{"compound": "B2CLaNi2", "space_group": "I4/mmm", "method": "MACE-MPA-0 (machine-learned potential)", "V/N [Å³/atom]": 11.8}